We ran r²SCAN on ZnO (P63mc) with Si on 6.25% of the Zn sites (2.6×10²¹ cm⁻³) (periodic array of neutral dopants, at the undoped r2SCAN lattice, no spin-orbit coupling) (remark: the same calculation in HSE06 missed its lab check) and found that its optical effective mass along c (undoped host with as many electrons in rigid bands) is 0.676 m_e and its optical effective mass perpendicular to c (undoped host with as many electrons in rigid bands) is 0.722 m_e.